Calculated properties

Task: estimate the HSE06 result for the lanthanum iridium palladium antimonide LaIrPdSb$_{2}$ [No. 129] (cell parameters taken from LaCoPdSb$_{2}$).
Answer: calculated band gap 0.00 eV

Q: What does PBEsol give for the Ag-Al compound Ag$_{5}$Al$_{4}$ [No. 2] (+1.5% strain along [001], no Poisson relaxation)?
A: The calculated band gap is 0.00 eV.

Q: What does HSE12s give for the beryllium cadmium tin sulfide Be$_{4}$CdSnS$_{6}$ [No. 10] (remark: doubtful: it relaxed to a cell whose proportions differ from the given one's by over 8%)?
A: The calculated band gap is 1.23 eV.

Q: What does HSE06 give for the barium gallium silver oxide Ba$_{2}$GaAgO$_{4}$ [No. 123]?
A: The calculated band gap is 2.69 eV.

Q: What does HSE06 give for the calcium tantalum oxide Ca$_{2}$TaO$_{3}$ [No. 71]?
A: The calculated band gap is 0.00 eV.

Task: estimate the HSE12s result for the Mn-Ni compound MnNi$_{2}$ [No. 11] (+3% strain along [100], no Poisson relaxation).
Answer: calculated band gap 0.00 eV

Task: estimate the DSH result for ZnAl4P4S [R3m].
Answer: calculated band gap 2.57 eV

Q: What does LDA give for rocksalt SnAs [No. 225]?
A: The calculated band gap is 0.00 eV.

Task: estimate the HISS+SOC result for the hafnium molybdenum zirconium nitride HfMoZr$_{4}$N$_{6}$ [No. 6].
Answer: calculated band gap 0.00 eV

Task: estimate the SCAN0 result for BaLuCuS$_{2}$Se [No. 63] (cell parameters taken from BaLaCuS$_{2}$Se).
Answer: calculated band gap 3.00 eV

Task: estimate the r2SCAN result for the strontium nickel oxide Sr$_{2}$NiO$_{4}$ [No. 139] (AFM stacking of FM (001) layers).
Answer: calculated band gap 0.00 eV

Q: What does vdW-DF-cx give for Nb4O5 [P42/nmc] (-1.2% biaxial strain in the (100) plane)?
A: The calculated band gap is 0.00 eV.

Q: What does HSE06 give for Na$_{3}$SbSe$_{4}$ [No. 217] (cell parameters taken from Na$_{3}$SbS$_{4}$)?
A: The calculated band gap is 1.61 eV.

In experiments on unstrained ZnSe (wurtzite, P63mc), the band gap is 2.83 eV (300 K, direct).
Task: estimate the PBEsol result for wurtzite ZnSe [No. 186] (-1.5% [11$\bar{2}$0] uniaxial strain).
Answer: calculated band gap 1.23 eV

Task: estimate the PBEsol result for the yttrium scandium sulfide Y$_{3}$ScS$_{4}$ [No. 221].
Answer: calculated band gap 0.00 eV

Q: What does r2SCAN give for the Sr-Au-Zn-Sn compound SrAu$_{2}$ZnSn [No. 22] (F222 ordered phase)?
A: The calculated band gap is 0.00 eV.

Q: What does PBEsol give for the Cr-Au compound CrAu$_{3}$ [No. 221] (spiral order, spins rotating in 120° steps)?
A: The calculated band gap is 0.00 eV.

Task: estimate the PBEsol result for ZrTi4Ir [C2/m].
Answer: calculated band gap 0.00 eV

Q: What does HSE06 give for ZrPt2Ni [I4/mmm]?
A: The calculated band gap is 0.00 eV.

Q: What does LDA give for TiCoGa2 [Cmcm] (on the lattice of ZrCoGa2)?
A: The calculated band gap is 0.00 eV.

Q: What does PBEsol give for the barium palladium oxide BaPd$_{4}$O$_{8}$ [No. 166] (remark: doubtful: a missing or small moment may come from starting with too little spin, or none)?
A: The calculated band gap is 0.00 eV.

Q: What does r2SCAN+rVV10 give for TiSn$_{3}$SSe$_{7}$ [No. 156] (pressure: 4 GPa) (remark: doubtful: the gap is so narrow that the bands may be crossed or inverted)?
A: The calculated band gap is 0.06 eV.

Task: estimate the rVV10 result for C$_{10}$H$_{12}$P$_{2}$O$_{4}$ [No. 2].
Answer: calculated band gap 3.49 eV

Task: estimate the HSE06 result for SrPb$_{2}$SnTe$_{3}$S [No. 6] (+1% [100] uniaxial strain).
Answer: calculated band gap 1.12 eV